formula	symmetry	case	functional	remark	result
monoclinic gallia	-	Mo dopant on a Ga site (Mo_Ga), at the Ga site with 6 O neighbors (average distance 2.00 Å), spin moment 1 μB in the +2 charge state and 2 μB in the +1 charge state	hybrid DFT (HSE06)	such energies were too low in their lab check	Eem^vert (e⁻ capture, initial q = +2) 1.13 eV; E_abs for electron photoemission to the conduction band from q = +1 (vertical) 3.13 eV
α-aluminium oxide	-	Pt at an interstitial site (Pt_i), spin state with total moment 1 μB for defect charge +3 and 0 μB for defect charge +2	HISS	the same atoms are lower as another defect; such values missed their lab check	Eem^vert (e⁻ capture, initial q = +3) 4.29 eV; E_abs for electron photoemission to the conduction band from q = +2 (vertical) 7.73 eV; vertical optical emission energy, defect to valence band, charge +2 before capture 1.71 eV; vertical optical transition energy for hole ionization at q = +3 5.15 eV
ordered Hf0.5Zr0.5O2	Pc	H–vacancy defect pair (H_i–V_O), on the O sublattice with 2 Hf and 2 Zr neighbours, average bond length 2.19 Å, total magnetization 0 μB for q = -1 and 1 μB for q = -2, in a metastable structure at q = -2	HISS	the host also self-traps holes; such values missed their lab check	vertical optical emission energy, defect to valence band, charge -2 before capture 5.16 eV
monoclinic HfO2	P21/c	vacancy of O next to interstitial H, on the O site with 4 Hf neighbours at a mean 2.20 Å, net spin 0 μB at charge -1 and 1 μB at charge -2	HISS	the host also self-traps holes; such values missed their lab check	vertical optical emission energy, defect to valence band, charge -2 before capture 5.33 eV
wurtzite GaN	P63mc	Li on Ga's site next to interstitial Be, net spin 1 μB at charge +1 and 0 μB at charge 0	DFT (r2SCAN)	it has rearranged away from the named sites; the same atoms are lower as another defect; one charge would lose its carrier to a band; depends on the cell's size; such energies were too low in their lab check	Eem^vert (e⁻ capture, initial q = +1) 2.23 eV; vertical optical transition energy for hole ionization at q = +1 0.14 eV
rutile TiO2	P42/mnm	Re on Ti's site, net spin 1 μB at charge +2 and 2 μB at charge +1, in a metastable form at charge +1	DD-r²SCAN	depends on the cell's size; such values missed their lab check	Eem^vert (e⁻ capture, initial q = +2) 0.46 eV; E_abs for electron photoemission to the conduction band from q = +1 (vertical) 2.12 eV
4H-carborundum	-	vacancy–Mg defect pair (V_Si–Mg_Si), kk configuration on Si sites, total magnetic moment 0 μ_B for q = 0 and 1 μ_B for q = -1, metastable configuration for q = 0	DFT (r2SCAN)	the same atoms are lower as another defect; may be a broken-symmetry spin state; such energies were too low in their lab check	Eem^vert (e⁻ capture, initial q = 0) 1.91 eV; E_abs for electron photoemission to the conduction band from q = -1 (vertical) 2.37 eV; vertical optical emission energy, defect to valence band, charge -1 before capture 0.23 eV; vertical optical transition energy for hole ionization at q = 0 0.69 eV
wurtzite aluminium nitride	-	vacancy–Ga defect pair (V_N–Ga_Al), spin state with total moment 0 μB for defect charge +1 and 1 μB for defect charge 0	DD-r²SCAN	such values missed their lab check	Eem^vert (e⁻ capture, initial q = +1) 1.18 eV; E_abs for electron photoemission to the conduction band from q = 0 (vertical) 2.98 eV; vertical optical emission energy, defect to valence band, charge 0 before capture 3.66 eV; vertical optical transition energy for hole ionization at q = +1 5.46 eV